First-principles data

With r²SCAN, we obtain for Mn2NiPd5 in I4/mmm a Re(ε) at 633 nm of 1.3 and a dielectric loss factor ε″ at 633 nm wavelength of 21.

Calculations on AuSc4SiC2 in P-6m2 with r²SCAN yield a Re(ε) at 633 nm of 7.3 and a dielectric loss factor ε″ at 633 nm wavelength of 28.